Calculated properties

Formula & Symmetry & Functional & Formation energy [eV atom⁻¹] & expt. \\
\hline
Ni1 Sb2 Sm1 & P4/nmm & r²SCAN & -0.8 & - \\
Cr1 Mn2 O6 Sb1 & P2₁/c & r²SCAN & -1.9 & - \\
C1 N3 Zr6 & R3 & vdW-DF-cx & -1.4 & - \\
Au4 Pt5 & I4/mmm & r²SCAN & 0.1 & - \\
Al3 Ga1 Sb4 & P4̄3m & HSEsol & -0.2 & - \\
SiS2 & P21/c & rev-vdW-DF2 & -0.7 & SiS2 (Ibam): formation enthalpy -250.6 kJ/mol, or -0.8658 eV/atom (298 K) \\
Ag1 Ge3 Te4 & Pm & r²SCAN & 0.0 & - \\
Ag1 Ga1 Hg2 Se4 & I4̄2m & HSE & -0.4 & - \\
CaAu4Si2 & Cmmm & r²SCAN & -0.4 & - \\
Br6 Ir1 Mg1 & C2 & r²SCAN & -0.8 & - \\
Ca1 Fe1 La1 O6 V1 & Pc & r²SCAN & -2.9 & - \\
CaMgS2 & R-3m & r²SCAN+rVV10 & -2.1 & - \\